Within PBE+D3(BJ), Se6 Sn2 Ti1 (#164) is found to have a volume of 24 Å^3/atom.

Co2 Si1 (#194) was studied in PBE, where its calculated VBM–CBM gap equals 0.0 eV. Experimentally, Co2 Si1 (Pnma) has a band gap of 0 eV (metallic, no gap).